Computed values

In2AlGaSe3Te (Pm); r2SCAN+D3(BJ); mean Ga–neighbor distance (4 nearest neighbors) 2.544 Å; mean Al–neighbor distance (4 nearest neighbors) 2.500 Å
KGaSe2 (C2/c); PBEsol; mean Ga–neighbor distance (4 nearest neighbors) 2.437 Å
InGa3P3Sb (Pm); r2SCAN; mean Ga–neighbor distance (4 nearest neighbors) 2.463 Å
ordered Sc0.2In0.4Ga0.4N (Cm, monoclinic); HSE06; mean Ga–neighbor distance (4 nearest neighbors) 1.978 Å
Al2Ga3InTe6 (Cm, monoclinic); HSE06+D3; mean Ga–neighbor distance (4 nearest neighbors) 2.647 Å; mean In–neighbor distance (4 nearest neighbors) 2.786 Å
ordered In0.75Al0.125Ga0.125As0.25Sb0.75 (Cm, monoclinic); PBEsol; mean Ga–neighbor distance (4 nearest neighbors) 2.688 Å; mean Al–neighbor distance (4 nearest neighbors) 2.701 Å
GaInN4SnZn (Pm, monoclinic); PBEsol; mean Ga–neighbor distance (4 nearest neighbors) 1.973 Å; mean In–neighbor distance (4 nearest neighbors) 2.151 Å
ZnAlGaSeTe3 (P1); PBEsol; mean Ga–neighbor distance (4 nearest neighbors) 2.586 Å
ordered In0.25Al0.5Ga0.25P0.75As0.25 (Pm, monoclinic); HSE06; mean Ga–neighbor distance (4 nearest neighbors) 2.422 Å; mean Al–neighbor distance (4 nearest neighbors) 2.398 Å
ordered AgAl0.75Ga0.25Se2 (P1, triclinic); HSE06; mean Ga–neighbor distance (4 nearest neighbors) 2.423 Å
ordered In0.5Ga0.5P (Cm, monoclinic); r2SCAN; mean Ga–neighbor distance (4 nearest neighbors) 2.393 Å
In2AlGa2As4Bi (C2221); r2SCAN; mean Ga–neighbor distance (4 nearest neighbors) 2.551 Å